According to DFT (r2SCAN), Ta3Cr (Immm, orthorhombic) (on the lattice of V3Cr) (remark: without LO-TO splitting) has a top optical phonon of 363 cm⁻¹.
According to PBEsol+U, ScAuO2 (P63/mmc, hexagonal) (remark: without LO-TO splitting) has a top optical phonon of 690 cm⁻¹.